Calculated properties

P63/mmc MoSe2(0001) on R-3c AlF3(10-11) by r2SCAN+rVV10 with HSE06 band edges → VBM of MoSe2 relative to AlF3 8.42 eV, CBM of MoSe2 relative to AlF3 -0.922 eV
hexagonal BeO(10-10)/tetragonal BPO4(100) interface by r2SCAN+rVV10 with HSE06 band edges → VBM of BeO relative to BPO4 4.49 eV, CBM of BeO relative to BPO4 4.44 eV
Ruddlesden-Popper Ba2ZrS4(001)/hexagonal YCuO2(10-10) interface by r2SCAN+rVV10 with HSE06 band edges → VBM of Ba2ZrS4 relative to YCuO2 0.270 eV, CBM of Ba2ZrS4 relative to YCuO2 -2.30 eV
Fd-3m La2Hf2O7(110) on I-42d CuAlSe2(110) by r2SCAN+rVV10 with HSE06 band edges → VBM of La2Hf2O7 relative to CuAlSe2 -2.31 eV, CBM of La2Hf2O7 relative to CuAlSe2 1.29 eV
Immm Sr2PdO3(001) on Fd-3m Si(110) by r2SCAN+rVV10 with HSE06 band edges → VBM of Sr2PdO3 relative to Si -0.785 eV, CBM of Sr2PdO3 relative to Si 0.129 eV
cubic LuNiSb(110)/cubic La2Hf2O7(110) interface by r2SCAN+rVV10 with HSE06 band edges → VBM of LuNiSb relative to La2Hf2O7 4.45 eV, CBM of LuNiSb relative to La2Hf2O7 -1.11 eV
trigonal CaMg2N2(0001)/cubic InP(100) interface by r2SCAN+rVV10 with HSE06 band edges → VBM of CaMg2N2 relative to InP -0.215 eV, CBM of CaMg2N2 relative to InP 1.71 eV
cubic Na2S(111)/rhombohedral Bi2Se3(0001) interface by r2SCAN+rVV10 with HSE06 band edges → VBM of Na2S relative to Bi2Se3 0.113 eV, CBM of Na2S relative to Bi2Se3 3.48 eV